Simulation summary

We ran r²SCAN+rVV10 on a TaSi2(10-10) (P6422)/Ir2P(110) (Fm-3m) stack and found that its interface separation energy is 4.05 J m-2, its closest atomic contact across the interface is 2.27 Å and its ΔΦ (TaSi2 relative to Ir2P) is -1.27 eV. When PdIn on a Ge(111) substrate is calculated with r2SCAN meta-GGA, the energy per unit interface area is 0.70 J m-2. When an In0.3125Al0.1875Ga0.5N/InGaN (12.5% In) heterostructure (substrate: In0.125Ga0.875N(0001)) is calculated with HSE06 + spin-orbit coupling (remark: this method failed a lab check: barrier for holes), the valence band offset (In0.3125Al0.1875Ga0.5N relative to In0.125Ga0.875N) is 0.086 eV. When a largely disordered Al3Lu gate on a-HfO2, interfacial oxygen 4.5 nm⁻² is calculated with r2SCAN meta-GGA (remark: a learned potential made the glass; this method failed its lab check), the metal gate effective work function is 3.588 eV. We ran r²SCAN+rVV10 with HSE06 band edges on Cmcm Gd3NbO7(010) on Pbca HfO2(010) (remark: 4f levels left out) and found that its valence band offset (Gd3NbO7 relative to HfO2) is 2.34 eV and its conduction band offset (Gd3NbO7 relative to HfO2) is 0.59 eV. When an Al0.9375Ga0.0625As0.125Sb0.875/AlGaSb (6.25% Al) heterostructure (substrate: InAs0.8125Sb0.1875(001)) is calculated with HSE06 + spin-orbit coupling, the conduction band offset (Al0.0625Ga0.9375Sb relative to Al0.9375Ga0.0625As0.125Sb0.875) is -0.404 eV, the valence band offset (Al0.9375Ga0.0625As0.125Sb0.875 relative to Al0.0625Ga0.9375Sb) is -0.448 eV, the calculated E_g(Al0.9375Ga0.0625As0.125Sb0.875) is 1.371 eV and the calculated E_g(Al0.0625Ga0.9375Sb) is 0.518 eV. When a NiAs(10-10) (P63/mmc)/Bi2Se3(0001) (R-3m) Schottky contact is calculated with r²SCAN+rVV10 with HSE06 band edges (remark: this method failed a lab check: a barrier's change between two metals on one substrate), the Schottky barrier Φ_p is 0.85 eV. When the Zn(10-10)/1L-h-BN junction is calculated with r²SCAN+rVV10 with HSE06 band edges, the Schottky barrier Φ_n is 2.911 eV and the Schottky barrier Φ_p is 2.71 eV.